Calculated properties

According to PBEsol on rescaled r²SCAN geometries (VASP), Ga_In at the ISF on the (111) plane in indium(III) phosphide [No. 216] (charge 0) (remark: not checked against measurements) has an E_seg at the site nearest the fault plane, negative for binding of 0.018 eV and an E_seg at the most stable site near the fault, negative for binding of 0.000 eV. At the ωB97M-V//ωB97X-D3(BJ) level, the product complex of the gas-phase protolysis Al(CH3CH(CH3)O)(CH3)2 + HCOOH → Al(HCOO)(CH3)2 + CH3CH(CH3)OH (singlet) (remark: not checked against measurements) shows a relative enthalpy at 298 K (vs. separated reactants) of -154.7 kJ/mol. At the PBE0-D3(BJ) level, the gas-phase reaction PhMe → cyclo[CCHCHCHCHCH] + CH3 (remark: not checked against measurements) shows a ΔHr(T = 298 K) of 425.0 kJ/mol and a reaction entropy change, ΔSr, at 298 K and 1 bar of 155 J/(mol K). At the ωB97M-V/SMD//B3LYP-D4 level, the first TS of Si-O cleavage (SiO2 cluster model SiF3-OSi(OSiH3)3, etchant HF with H3O⁺, aqueous) (3 further explicit waters, etchant at 1 mol/L, its parts already together, associative path; at this point: Si-F forms and H transfer) shows a bond order (Wiberg) of the Si–O linkage to the departing fragment of 0.74, a central Si atomic charge (IAO) of 2.11 e, a charge of the departing O atom in the intrinsic atomic orbital basis of -1.00 e and a Wiberg index of the developing Si···F bond of 0.16. At the r²SCAN-D4//ωB97X-D3(BJ) level, the gas-phase ion-pair formation e⁻ + TiCl2(NEt2) → TiCl(NEt2)⁺ + Cl⁻ + e⁻ (remark: not checked against measurements) shows a 0 K thermochemical threshold energy of 7.53 eV. At the transition-state theory on optB88-vdW//r²SCAN+rVV10 level, the reaction Hf(NMe2)4 → C8H23HfN4* + H* (by C-H scission; Hf(NMe2)4 = tetrakis(dimethylamido)hafnium) at a full inhibitor layer of bis(dimethylamino)dimethylsilane (bound by SiMe2(NMe2)2 → SiC6H17N2* + ½ H2; 2.0 per nm²) on bare molybdenum(110) (1.54 nm² cell, gas at 10 Pa) (remark: not checked against measurements; an unconfirmed saddle; the inhibitors move aside, over an unknown barrier; with estimated vibrations) shows an activation energy for reaction out of the adsorbed state from the Arrhenius equation at 250 °C of 1.47 eV, a lg(k/s⁻¹) for the reaction starting from the adsorbed state, 250 °C of -5.1 and a base-10 logarithm of the reactive sticking coefficient, 250 °C of -17.0. At the r2SCAN level, a manganese atom occupying a titanium lattice site in rutile titania [No. 136] (remark: this charge state isn't settled) shows a manganese Bader net charge at a total defect charge of +3 of 2.16 e, a manganese Bader net charge at a total defect charge of 0 of 2.04 e, a manganese Bader net charge at a total defect charge of -1 of 1.89 e and a manganese Bader net charge at a total defect charge of -2 of 1.69 e. At the ωB97M-V//ωB97X-D3(BJ) level, the gas-phase ion-pair formation e⁻ + pyrrolidine → NC4H8⁺ (rearranged) + H⁻ + e⁻ (remark: not checked against measurements) shows a 0 K thermochemical threshold energy of 8.26 eV.